First-principles data

Crystal	Symmetry	System	Method	Remark	Result
interstitial F in a-HfO$_{2}$/a-SiO$_{2}$ with 1.7 per nm² of excess O, between TiN(001) electrodes	-	2.0 Å from the electrode's outer plane at interface 2 (with the amorphous SiO2), 8.6×10¹³ per cm²	DFT (r2SCAN)	one site in one model	number of electrons transferred from the defect to the electrode (Bader) -0.54; nearest-neighbor distance of the F atom, to Ti 1.800 angstrom; Bader charge of the F atom -0.66 e
interstitial silicon near the interface of SiO$_{2}$ on Si$_{3}$N$_{4}$	-	0.5 Å into the amorphous SiO2 from interface 1, bonded to 1 N + 3 O at charge +2, bonded to 1 O + 1 Si at charge -1	HISS	one site in one model; shallow levels aren't counted; includes a wider rearrangement of the stack; probably a metastable form; the defect moves or rebonds away from this site	stable charge state at the VBM of amorphous Si$_{3}$N$_{4}$ 2 e
interstitial N$_{2}$ in amorphous Ga-Zn-O (Ga:Zn = 5:1)	-	mean over sites beside voids	DD-PBE0 + transition-state theory with r²SCAN prefactors	a learned potential made the glass; not checked against measurements; a lower hop is often missed; one hop doesn't show how mobile it is	log10 rate of the lowest-barrier N$_{2}$ diffusion hop, in s⁻¹, charge state 0, T = 100 °C -12.3; log10 rate of the lowest-barrier N$_{2}$ diffusion hop, in s⁻¹, charge state 0, T = 250 °C -5.2; log10 rate of the lowest-barrier N$_{2}$ diffusion hop, in s⁻¹, charge state 0, T = 400 °C -1.3
HCOOH* → HCO* + OH* on Ru(0001) precovered with 9.8 O atoms/nm²	-	1.02 nm² cell	r²SCAN+rVV10//rev-vdW-DF2	the same calculation in rev-vdW-DF2 missed its lab check on clean surfaces' barriers; the barrier may be too high, as the path starts above the reactants' lowest state; the layer rearranges into a higher form than its reference, and a lower one may exist; any barrier to entering the layer is left out	E$_{TS}$ relative to the gas-phase reactant -0.30 eV
perovskite SrHfO$_{3}$ with 2 substitutional Na_Sr and 1 V_O in 8 formula units	-	lowest arrangement found, stress-free, space group Pm, pseudocubic axes a ≤ b ≤ c	PBEsol on r²SCAN+rVV10 geometries	this method missed its lab check	high-frequency dielectric constant along a 4.30; high-frequency dielectric constant along b 4.31; ε^∞_cc 4.23
cubic GaSb (gallium(III) antimonide)	F$\bar{4}$3m	P substituting for Sb at the Ga core of a 30° Shockley partial, Burgers vector 1/6⟨112⟩, line along ⟨110⟩, glide plane (111), core structure: glide set, with its core atoms paired along the line, one defect per 17.3 Å of line	HSE06 on r²SCAN geometries	not checked against measurements; an electronic state is unsure	equilibrium charge state q at the dislocation core for E$_{F}$ = E$_{VBM}$ + E$_{g}$/2 0.00 e; lowest-formation-energy charge state in the bulk crystal, E$_{F}$ at midgap 0.00 e
CO$_{2}$/GaN(0001) with NH$_{2}$ and NH$_{3}$ on the top-layer Ga atoms in a 3:1 ratio	-	coverage 0.95 per nm², intact	r²SCAN+rVV10	the slab has an unscreened polarization field; at best metastable, as a reacted form is lower in r2SCAN+rVV10	E$_{def}$,surf 0.01 eV; adsorbate deformation energy 0.00 eV; interaction energy between the deformed adsorbate and the deformed surface -0.25 eV; E$_{ads}$,nl (nonlocal dispersion part of the adsorption energy) -0.12 eV; change in zero-point vibrational energy on adsorption 0.01 eV; largest harmonic wavenumber of the adsorbed species 2403 cm^-1
amorphous oxide of Ga and Zn in the atomic ratio 1:2	-	O atom (bonded to 1 Ga and 2 Zn; 3.93 Å from the defect) at an O vacancy holding one H (charge -1; as H on metal; the missing O was bonded to 1 Ga and 3 Zn; nearest metals Ga at 1.8 Å, Zn at 2.1 Å, Zn at 2.2 Å, Zn at 2.8 Å and Zn at 3.2 Å)	DFT (r2SCAN)	such values missed their lab check; a learned potential made the glass; metals trap two of the electrons, and in HSE06 such forms are almost never as stable as charge +1	¹⁷O QCC (C_Q) 3.84 MHz; quadrupolar asymmetry 0.78
N_O near the Al$_{2}$O$_{3}$/Al$_{0.25}$Ga$_{0.75}$N(0001) interface	-	4.7 Å into the amorphous Al2O3 from interface 1, the Ga face, (0001), of Al0.25Ga0.75N against Al2O3, at a site bonded to 3 Al	DFT (r2SCAN)	one site in one model; the glass itself may hold the carrier; includes a wider rearrangement of the stack; the same calculation in HSE06 missed its lab check	Fermi level position above the Al$_{0.25}$Ga$_{0.75}$N VBM where the stable charge state changes between +2 and 0 0.34 eV
rock-salt magnesium monoxide	-	Hf$_\text{Mg}$, charge 0, spin 1, about C2h symmetry, nucleus: O with 5 Mg at 2.02 to 2.18 Å and 1 Hf at 2.22 Å, 2.22 Å from the atom with the most spin, mean of 2 alike	r²SCAN on HSE06 geometries	in a test radical the isotropic part was over 25% off the all-electron value	¹⁷O isotropic hyperfine coupling constant -17.7 MHz; A$_{dip}$(¹⁷O) (A∥ = A$_{iso}$ + 2A_dip) 2.14 MHz
zirconium interfacial diffusion at the coincidence-lattice interface of Rh(111) against O-terminated SiO$_{2}$ α-quartz (0001)	-	matched at 13:4 surface cells, rotated by 13.9°, SiO2 strained by -1.5% and -1.5%	RPBE	the same calculation in r2SCAN missed its lab check; an idealized interface	E(substitutional Zr) − E(most stable Zr state there) 0.00 eV
C	Fd-3m	vacancy of C next to interstitial H, net spin 2 μB at charge -1 and 1 μB at charge -2	HISS	such values missed their lab check	emission FWHM at 0 K for electron capture in charge state -1 0.26 eV; PL band width W(0 K) for hole capture by the -2 state 0.27 eV
am-Ga$_{2}$O$_{3}$	-	O atom (neighbours Ga at 1.85 Å (which has 5 O), Ga at 1.89 Å (5 O), Ga at 1.97 Å (4 O); 2.64 Å from the defect) at interstitial H (charge -1; as H on metal; nearest metals Ga at 1.6 Å, Ga at 2.5 Å, Ga at 3.0 Å, Ga at 3.2 Å and Ga at 3.3 Å)	LAK ΔSCF on r²SCAN geometries	not checked against measurements; a learned potential made the glass; usually not the lowest form at this charge; includes a lasting rearrangement of the glass; without the cell's charged background, about 0.2 eV higher per unit of positive charge	E$_{B}$(O 1s) − ⟨E$_{B}$(O 1s, defect-free film)⟩ -0.55 eV
second intermediate in the aqueous cleavage of the B-O bond of B(OH)2-OSi(OH)3 (a cluster model of borosilicate glass) by OH⁻	-	6 further explicit waters, etchant at 1 mol/L, associative path; at this point: adduct	B3LYP-D4/C-PCM	-	r(B–O_leaving) 1.489 angstrom
bare RuO2(110)	-	ordered monolayer of the thiol C4H10S (R-SH → RS* + H*, R = butyl, H* on a surface anion), 2.55 molecules per nm², 1 per cell	r²SCAN+rVV10 on rev-vdW-DF2 geometries	not checked against measurements; r2SCAN+rVV10's magnetism here may be an artefact; without spin, though the layer may be magnetic	ΔE$_{rxn}$ per molecule (vs uncoated surface + gas, negative if favourable) -2.82 eV
Cl diffusion in fcc Au (bulk)	-	-	RPBE	the same calculation in r2SCAN missed its lab check	migration energy of the substitutional chlorine–gold vacancy complex 0.68 eV